{"formula": "VCoGe", "sg": "P63/mmc", "case": "-0.8% biaxial strain parallel to (0001)", "xc": "PBEsol", "remark": "without LO-TO splitting", "ω_max(Γ) [1/cm]": 313}